First-principles data

At the DFT (r2SCAN) level, an O atom (bonded to 3 Ga; 2.97 Å from the defect) at an O vacancy holding one H (charge +1; as H on metal; the missing O was bonded to 1 In and 2 Ga; nearest metals Ga at 1.5 Å, Ga at 2.0 Å, In at 2.5 Å, In at 3.2 Å and Ga at 3.6 Å) in non-crystalline InGaZnO4 formed by cooling at 3 kelvin per picosecond (remark: not checked against measurements; a learned potential made the glass; includes a lasting rearrangement of the glass; without the cell's charged background, about 0.2 eV higher per unit of positive charge; with the core hole its sign may differ) shows an initial-state ΔBE(O 1s) vs. the O mean in the defect-free film of 0.74 eV and an initial-state O 1s core-level binding energy shift relative to the same atom in the defect-free structure of -0.08 eV. At the DFT (r2SCAN) level, an O atom (bonded to 2 In and 2 Zn; 3.61 Å from the defect) at interstitial H (charge -1; as H on metal; nearest metals Zn at 1.7 Å, In at 1.9 Å, In at 2.6 Å, Zn at 2.7 Å and In at 3.0 Å) in a-In–Ga–Zn–O with cation ratio In:Ga:Zn = 2:1:1 (remark: not checked against measurements; a learned potential made the glass; usually not the lowest form at this charge; without the cell's charged background, about 0.2 eV higher per unit of positive charge; with the core hole its sign may differ) shows an initial-state ΔBE(O 1s) vs. the O mean in the defect-free film of -0.20 eV and an initial-state O 1s core-level binding energy shift relative to the same atom in the defect-free structure of -0.08 eV.